DFT results

r2SCAN+rVV10 gives a parallel bilayer of H-WTe2 on ZrS2 with its upper layer shifted 1/6 of the cell's long diagonal from AbC CaC stacking (sites lettered from the bottom, anions in capitals, strained to a common lattice, AbC AbA is at 1/3) (remark: not checked against measurements; rough, as the gap is nearly or fully closed) an energy relative to AbC AbA stacking of 51.06 meV per unit cell, a vdW gap d_vdW (atomic plane to atomic plane) of 3.588 Å and a potential step (top vacuum minus bottom vacuum) of 464.1 mV.